Task: estimate the HSE06 hybrid DFT result for monoclinic ordered InSe0.75S0.25 in Cm, no. 8.
Answer: computed Eg^dir 1.29 eV

Q: What does HSE06 hybrid DFT give for orthorhombic CaTi2SnO6 in Amm2, no. 38?
A: The computed Eg^dir is 2.78 eV and the computed Eg (with SOC) is 2.78 eV.

Task: estimate the r²SCAN0 result for orthorhombic AgCd2F5 in Cmcm, no. 63.
Answer: computed Eg^dir 4.38 eV, calculated density 5.52 g/cm³ and energy relative to competing phases 69 meV per atom

Task: estimate the HSE06 hybrid DFT result for tetragonal Cu2BeGeTe4 in I-4, no. 82.
Answer: computed Eg^dir 1.11 eV, computed Eg (with SOC) 0.59 eV, calculated density 5.80 g/cm³ and energy relative to competing phases -8 meV per atom

Task: estimate the HSE06 hybrid DFT result for tetragonal AgCdGaTe3 in I-42d, no. 122.
Answer: computed Eg^dir 1.15 eV

Task: estimate the HSE06 hybrid DFT result for orthorhombic As2SO6 in P21212, no. 18.
Answer: computed Eg^dir 6.02 eV

Task: estimate the HSE06 hybrid DFT result for trigonal AlGeTe3 in P-31m, no. 162.
Answer: computed Eg^dir 1.81 eV

Q: What does HSE06 hybrid DFT give for LiNbO3-type ZnTiO3 in R3c?
A: The computed Eg^dir is 4.70 eV, the calculated density is 5.23 g/cm³ and the energy relative to competing phases is 53 meV per atom.
Experimentally, ZnTiO3 (R-3) has a band gap of 3.06 eV and a density of 5.12 g/cm³ (298 K).

Task: estimate the HSE06+D3 result for AgGaTe2 in I-42d.
Answer: computed Eg^dir 1.39 eV, calculated density 6.15 g/cm³ and energy relative to competing phases -19 meV per atom
Experimentally, AgGaTe2 (I-42d) has a band gap of 1.35 eV (chalcopyrite) and a density of 6.05 g/cm³ (chalcopyrite, X-ray).

Q: What does HSE06 hybrid DFT give for BaSn3O4 in P-62c?
A: The computed Eg^dir is 2.56 eV.

Q: What does r²SCANh give for trigonal InAl2As3 in P3m1, no. 156?
A: The computed Eg^dir is 1.88 eV, the computed Eg (with SOC) is 1.76 eV, the calculated density is 4.45 g/cm³ and the energy relative to competing phases is 25 meV per atom.

Task: estimate the r2SCAN meta-GGA result for monoclinic SrY2F8 in C2/m, no. 12.
Answer: computed Eg^dir 7.97 eV